Simulation summary

Crystal; Symmetry; Functional; States at the Fermi level [per eV per atom]
Sn2AgSr8; C2/m; r2SCAN meta-GGA; 0.36
Pd2Ni2TiHf2As4; Pm; r2SCAN meta-GGA; 0.11